First-principles data

formula  case  functional  remark  mean phonon-defect scattering rate from the force-constant change alone (4 THz) [ns⁻¹]  mean phonon-defect scattering rate from the force-constant change alone (6 THz) [ns⁻¹]  mean phonon-defect scattering rate from the force-constant change alone (8 THz) [ns⁻¹]  mean phonon-defect scattering rate from the force-constant change alone (12 THz) [ns⁻¹]  mean phonon-defect scattering rate from the force-constant change alone (16 THz) [ns⁻¹]  mean phonon-defect scattering rate from the force-constant change alone (24 THz) [ns⁻¹]
cubic diamond (C)  Cd_C defect, charge state -2, free-carrier scattering neglected, defect concentration 1 × 10²⁰ cm⁻³  HSE06 (partly with r²SCAN force constants) + T-matrix and Boltzmann transport  the same calculation in r2SCAN missed its lab check on dopants that give free carriers; from a small supercell, whose images affect the defect strongly  0.28  1.5  5.2  63  200  110